Cs₂Cr₂O₇ in C2/c by DFT-r2SCAN -> r2SCAN gap without the coupling 3.15 eV
Cs₂CeW₃O₁₂ in R3̄m by DFT-r2SCAN -> electrons per atom (filled shells, Cs 5p) 6.0, band centre from the valence band top (filled shells, Cs 5p) -6.64 eV, electrons per atom (filled shells, Ce 5d) 1.4, band centre from the valence band top (filled shells, Ce 5d) -2.76 eV, electrons per atom (filled shells, Ce 4f) 0.9, band centre from the valence band top (filled shells, Ce 4f) -1.27 eV
Na6Cu9(PO4)8 in P-1 by DFT-HSE06 -> theoretical least direct gap 3.75 eV
alpha-CuAlCl₄ by DFT-r2SCAN -> quadrupole coupling size (Al) 0.442 MHz, highest NQR line (Al) 0.131 MHz, field gradient Vzz (Cl) 11.5 ×10²¹ V/m², field gradient's asymmetry (Cl) 0.78, quadrupole coupling size (Cl) 22.7 MHz, highest NQR line (Cl) 12.4 MHz
Ag₂AuZn₃ in Fmmm by DFT-r2SCAN -> permittivity at 633 nm (ε1) -21, permittivity at 633 nm (ε2) 14
FeHP2O7 in P21/c by DFT-HSE06 -> theoretical band gap 3.97 eV
Pd₂PtAu in R3̄m by DFT-r2SCAN -> net magnetic moment 0.24 μB per atom
C₆H₆Cl₂FeN₂S₂ in C2/c by r²SCAN+rVV10 -> mean Bader basin volume (Fe) 10.4 Å³, mean Bader basin volume (C) 10.6 Å³, mean Bader basin volume (N) 12.4 Å³, mean Bader basin volume (H) 5.6 Å³, mean Bader basin volume (S) 22.1 Å³, mean Bader basin volume (Cl) 28.5 Å³
LiSr₂Nb₃O₁₀ in C2 by r²SCAN shifted to the HSE06 gap -> onset of direct absorption at 1 per μm 3.99 eV, theoretical onset above band gap 1.03 eV, onset of direct absorption at 10 per μm 4.51 eV, direct absorption at 589 nm 0.00 per μm, efficiency of an ideal solar cell 0.5 μm thick by direct absorption 0.0 %
Cs₄KLiFe₂F₁₂ in R3̄m by r²SCAN+U -> quadrupole coupling size (Li) 0.092 MHz, highest NQR line (Li) 0.046 MHz, field gradient Vzz (Fe) -0.70 ×10²¹ V/m², field gradient's asymmetry (Fe) 0.00
Sc₃Ir₇B₂ in Cmmm by DFT-r2SCAN -> wavelength (dip in reflectance) 570 nm, reflectance (dip in reflectance) 50 %
ZrNi₅Zn₇ in Imm2 by DFT-r2SCAN -> colour CIELAB (L*) 81, colour CIELAB (a*) 1, colour CIELAB (b*) 4, colour CIELAB (C*) 4
fcc Sc by DFT-r2SCAN -> absorption of a small sphere in water (400 to 700 nm) 23 μm²/μm³, absorption of a small sphere in water (700 to 1350 nm) 7.6 μm²/μm³
LaAuO in P4/nmm by DFT-r2SCAN -> bulk modulus 80 GPa
ScTaAl2 in P4/mmm by DFT-r2SCAN -> electrons per atom (filled shells, Sc 3d) 2.0, band centre from the Fermi level (filled shells, Sc 3d) -1.55 eV, electrons per atom (filled shells, Ta 5d) 4.2, band centre from the Fermi level (filled shells, Ta 5d) -2.42 eV, electrons per atom (filled shells, Al 3p) 2.3, band centre from the Fermi level (filled shells, Al 3p) -3.14 eV
Mn5Fe(PO4)6 in P1 by r²SCAN+U shifted to the HSE06 gap -> refractive index at 589 nm (at 27° from b) 2.12, refractive index at 589 nm (at 7° from c) 2.25, refractive index at 589 nm (at 41° from a) 2.32
VPdPt₆ in P4/mmm by DFT-r2SCAN -> net magnetic moment 0.00 μB per atom
Ta₅Mn₄Rh in P4/mmm by DFT-r2SCAN -> states at the Fermi level 0.37 per eV per atom
NaNiFeF₆ in P3̄1c by r²SCAN+U -> mean Bader basin volume (Na) 8.4 Å³, mean Bader basin volume (Ni) 8.9 Å³, mean Bader basin volume (Fe) 7.2 Å³, mean Bader basin volume (F) 14.8 Å³
BaAg₂GeAs in I4mm by DFT-r2SCAN -> plasma frequency 4.02 eV, rms Fermi velocity 7.70 ×10⁵ m/s, resistivity times mean free path 23.7 ×10⁻¹⁶ Ω m², lowest plasma frequency 3.79 eV, highest plasma frequency 4.13 eV, resistivity times mean free path along best axis 23.1 ×10⁻¹⁶ Ω m²
Na2Fe(AsO4)(CO3) in P21/m by r²SCAN+U -> hole mass (at 7° from the normal to the bc plane) 20 m_e
Fe₂RhCu in Cmmm by DFT-r2SCAN -> states at the Fermi level 0.56 per eV per atom
Sn₃GeSe₄ in Pm by r²SCAN+rVV10 -> nearest neighbours (Ge–Se) 2.55 Å, nearest neighbours (Sn–Se) 2.73 Å
Ce₂SiS₅ in P2₁/c by DFT-r2SCAN -> energy above hull 0.0 meV/atom, cohesive energy 5.26 eV/atom, density 4.23 g/cm³ [observed: density = 4.28 g/cm³ (monoclinic, X-ray density)]
Ba₂AuPaS₅ in Cmc2₁ by r²SCAN+rVV10 -> mean Bader charge (Ba) 1.48 e, mean Bader charge (Au) 0.03 e, mean Bader charge (Pa) 2.30 e, mean Bader charge (S) -1.06 e
LaCrPoO₆ in P3̄1c by DFT-r2SCAN -> net magnetic moment 0.00 μB per atom
BaNiSn₂ in Cmcm by DFT-r2SCAN -> states at Fermi level with spin-orbit coupling 0.58 per eV per atom
SrIr₄P₃ in P4/mmm by DFT-r2SCAN -> field gradient Vzz (Sr) -4.09 ×10²¹ V/m², field gradient's asymmetry (Sr) 0.00, quadrupole coupling size (Sr) 30.2 MHz, highest NQR line (Sr) 5.03 MHz
Yb3Ni7B2 in P63/mmc by DFT-r2SCAN -> formation energy -0.44 eV per atom
MgI2·2H2O in C2/m by r²SCAN+rVV10 -> theoretical least direct gap 4.48 eV, theoretical band gap with spin-orbit coupling 4.26 eV
Ba₃PtS₂ in Immm by r²SCAN+rVV10 -> theoretical band gap 2.31 eV
PbSeO₃ in P2₁/m by DFT-r2SCAN -> field gradient Vzz (Pb) -7.11 ×10²¹ V/m², field gradient's asymmetry (Pb) 0.57, field gradient Vzz (Se) -35.0 ×10²¹ V/m², field gradient's asymmetry (Se) 0.11